Computed values

Q: What does DFT-PBE give for PbTiN2 (R-3m)?
A: The volume is 13 Å³ per atom.